DFT results

crystal	system	method	remark	charge state with minimum formation energy at the GaN VBM [e]	stable charge state at the CBM of GaN [e]
dangling bond on a Si atom bonded to three N, with O added, near the interface of Si₃N₄ on the polar orientations of GaN	1.0 Å inside the a-Si₃N₄ layer, measured from interface 2 with the N-face (0001̄) of GaN	HISS	one site in one model; shallow levels aren't counted; a lower structure may be missing; the passivant also bonds to other atoms; its rebonding leaves an atom further out short of a bond	1	-1
Si at the Ga site near the SiO₂-on-GaN polar-face interfaces	3.3 Å into the GaN from its (0001) gallium-face interface with SiO₂ (interface 1)	HISS	one site in one model; shallow levels aren't counted	1	0.00